tetragonal Ba$_2$GaO$_4$ [I4/mmm, tetragonal] | PBEsol | lowest zone-center optical phonon frequency (negative if imaginary) 91.12 cm⁻¹ | e-ph resistivity at 300 K (I ∥ ab) 70.42 micro-ohm cm | phonon-limited electrical resistivity ρ$_c$ at 300 K 75.34 micro-ohm cm | total EPC strength λ 0.329 | electronic mean free path at T = 300 K 2.484 nm
CuNiO2 [C2/m], -1% biaxial strain in the (001) plane | r2SCAN (remark: doubtful) | lowest zone-center optical phonon frequency (negative if imaginary) 144.5 cm⁻¹
Nb3TiRh2 [P4mm] | PET-OMat-S (machine-learned potential) | lowest zone-center optical phonon frequency (negative if imaginary) 46.52 cm⁻¹
rhombohedral ZrTi$_3$S$_8$ [R$\bar{3}$m, rhombohedral], at 1.5 GPa | GFN1-xTB (tight binding) | lowest zone-center optical phonon frequency (negative if imaginary) -77.29 cm⁻¹
hexagonal TiCu$_2$ [P6/mmm, hexagonal] | r2SCAN | lowest zone-center optical phonon frequency (negative if imaginary) 80.46 cm⁻¹ | e-ph resistivity at 300 K (I ∥ ab) 27.84 micro-ohm cm | phonon-limited electrical resistivity ρ$_c$ at 300 K 16.34 micro-ohm cm | total EPC strength λ 0.529 | electronic mean free path at T = 300 K 4.379 nm
tetragonal ScB$_4$N$_5$ [I$\bar{4}$m2, tetragonal] | SG4 | lowest zone-center optical phonon frequency (negative if imaginary) 42.36 cm⁻¹
tetragonal LaAg$_4$Zn$_2$ [I4/mmm, tetragonal] | PBEsol | lowest zone-center optical phonon frequency (negative if imaginary) 55.50 cm⁻¹ | e-ph resistivity at 300 K (I ∥ ab) 22.22 micro-ohm cm | phonon-limited electrical resistivity ρ$_c$ at 300 K 17.47 micro-ohm cm | total EPC strength λ 0.444 | electronic mean free path at T = 300 K 6.788 nm
monoclinic Sr$_2$LaNbO$_6$ [C2/m, monoclinic] | r2SCAN | lowest zone-center optical phonon frequency (negative if imaginary) 27.18 cm⁻¹ | relative permittivity ε$_r$ (electronic contribution, averaged over directions) 4.292 | n$_∞$ (orientational average) 2.072
monoclinic zinc molybdate, +1.5% uniaxial strain along [001] | HSE06 | lowest zone-center optical phonon frequency (negative if imaginary) 78.54 cm⁻¹
tetragonal Hf$_3$Ru$_2$Ni [P4/mmm, tetragonal] | r2SCAN | lowest zone-center optical phonon frequency (negative if imaginary) 72.73 cm⁻¹
rhombohedral La$_2$ScInO$_6$ [R$\bar{3}$, rhombohedral] | r2SCAN | lowest zone-center optical phonon frequency (negative if imaginary) -58.80 cm⁻¹
tetragonal Ca$_2$La$_4$Sn$_2$PN [I4/mmm, tetragonal] | SevenNet-l3i5 (machine-learned potential) | lowest zone-center optical phonon frequency (negative if imaginary) -49.21 cm⁻¹
SrPd2Al [Pmmn] | PET-OMat-S (machine-learned potential) | lowest zone-center optical phonon frequency (negative if imaginary) 64.56 cm⁻¹
rhombohedral Al$_3$B$_2$P$_4$Sb [R3m, rhombohedral] | MACE-MPA-0 (machine-learned potential) | lowest zone-center optical phonon frequency (negative if imaginary) 43.24 cm⁻¹
rhombohedral MgRh$_5$ [R32, rhombohedral] | PBEsol | lowest zone-center optical phonon frequency (negative if imaginary) 112.5 cm⁻¹
trigonal ScHfNbO$_6$ [P$\bar{3}$1c, trigonal] | r2SCAN | lowest zone-center optical phonon frequency (negative if imaginary) 30.03 cm⁻¹ | relative permittivity ε$_r$ (electronic contribution, averaged over directions) 4.880 | n$_∞$ (orientational average) 2.209 | linear birefringence (e-ray index minus o-ray index) -0.241